Simulation summary

HoPd₆Cu₆ (No. 71) by DFT-r2SCAN -> ρ 10.70 g/cm³, energy relative to the most stable decomposition products 9 meV/atom, D(E_F) 0.31 per eV per atom
La24Al7TiO48 (Cm) by DFT-HSE06 -> ρ 5.79 g/cm³, energy relative to the most stable decomposition products 26 meV/atom
ScSe2 (C2/m) by DFT-r2SCAN -> ρ 4.59 g/cm³, energy relative to the most stable decomposition products 58 meV/atom, cohesive energy 4.61 eV per atom
TaNi9Sb2 (P4/mmm) by DFT-r2SCAN -> ρ 10.61 g/cm³, energy relative to the most stable decomposition products 30 meV/atom, cohesive energy 4.75 eV per atom, D(E_F) 0.46 per eV per atom
Ga₇Rh₈TiF₄₈ (No. 148) by r2SCAN0 -> ρ 5.06 g/cm³, energy relative to the most stable decomposition products 16 meV/atom
ScZr₂Ga₂ (No. 127) by DFT-r2SCAN -> ρ 6.08 g/cm³, energy relative to the most stable decomposition products 9 meV/atom, cohesive energy 4.84 eV per atom, D(E_F) 0.80 per eV per atom
Ni₆AlTe₂ (No. 107) by DFT-r2SCAN -> ρ 8.17 g/cm³, energy relative to the most stable decomposition products 53 meV/atom, cohesive energy 4.26 eV per atom, D(E_F) 0.52 per eV per atom
Sr2Ag2Al (Immm) by DFT-r2SCAN -> ρ 5.10 g/cm³, energy relative to the most stable decomposition products 5 meV/atom, cohesive energy 2.87 eV per atom, D(E_F) 0.46 per eV per atom
MnAl₃₁ (No. 221) by DFT-r2SCAN -> ρ 2.90 g/cm³, energy relative to the most stable decomposition products 8 meV/atom, D(E_F) 0.41 per eV per atom
Ti₁₆AlSi₃₁ (No. 5) by DFT-r2SCAN -> ρ 4.10 g/cm³, energy relative to the most stable decomposition products 34 meV/atom, cohesive energy 5.17 eV per atom, D(E_F) 0.37 per eV per atom
Mg15NiS16 (Im-3m) by r2SCANh -> ρ 2.80 g/cm³
Fe5CoGa2 (P-4m2) by DFT-r2SCAN -> ρ 8.29 g/cm³, energy relative to the most stable decomposition products 55 meV/atom, cohesive energy 4.32 eV per atom, D(E_F) 0.66 per eV per atom
Bi₂ZnO₅ (No. 61) by DFT-r2SCAN -> ρ 8.39 g/cm³, energy relative to the most stable decomposition products 33 meV/atom, cohesive energy 3.73 eV per atom
Ca2GeN2 (P42/mbc) by DFT-r2SCAN -> ρ 3.85 g/cm³, energy relative to the most stable decomposition products -40 meV/atom, cohesive energy 4.49 eV per atom, D(E_F) 0.06 per eV per atom
ScTi₂N₂ (No. 71) by DFT-r2SCAN -> ρ 4.54 g/cm³, energy relative to the most stable decomposition products 49 meV/atom, cohesive energy 6.29 eV per atom, D(E_F) 0.51 per eV per atom
NbHTe₂ (No. 194) by r2SCAN+rVV10 -> ρ 6.91 g/cm³, energy relative to the most stable decomposition products 6 meV/atom, cohesive energy 4.08 eV per atom
CaHo₂ZrN₄ (No. 42) by DFT-r2SCAN -> ρ 7.72 g/cm³, energy relative to the most stable decomposition products 33 meV/atom
Pt5AlSb (P4/mmm) by DFT-r2SCAN -> ρ 15.98 g/cm³, energy relative to the most stable decomposition products -6 meV/atom, cohesive energy 5.51 eV per atom, D(E_F) 0.16 per eV per atom
Zr₄CN₃ (No. 12) by DFT-r2SCAN -> ρ 7.06 g/cm³, energy relative to the most stable decomposition products 1 meV/atom, cohesive energy 7.34 eV per atom, D(E_F) 0.30 per eV per atom
HfMn6GaSn5 (P-6m2) by DFT-r2SCAN -> ρ 8.32 g/cm³, energy relative to the most stable decomposition products 24 meV/atom, cohesive energy 3.57 eV per atom, D(E_F) 0.59 per eV per atom
Hf₂Ga (No. 140) by DFT-r2SCAN -> ρ 12.06 g/cm³, energy relative to the most stable decomposition products -10 meV/atom, cohesive energy 5.65 eV per atom, D(E_F) 0.83 per eV per atom
Sc₁₂ZrAl₃ (No. 123) by DFT-r2SCAN -> ρ 3.28 g/cm³, energy relative to the most stable decomposition products 52 meV/atom, cohesive energy 4.22 eV per atom, D(E_F) 0.84 per eV per atom
cubic perovskite BaFeO₃ by DFT-r2SCAN -> ρ 6.55 g/cm³, energy relative to the most stable decomposition products 67 meV/atom, cohesive energy 5.24 eV per atom, D(E_F) 0.11 per eV per atom [experiment: BaFeO3 (perovskite type): density 6.303 g/cm³ (X-ray cell volume)]
Ta₂O₅ (No. 59) by DFT-r2SCAN -> ρ 7.59 g/cm³, energy relative to the most stable decomposition products 13 meV/atom, cohesive energy 7.34 eV per atom [experiment: Ta2O5 (orthorhombic): density 8 g/cm³; Ta2O5 (rhombic): cohesive energy 7.1745 eV per atom (0 K)]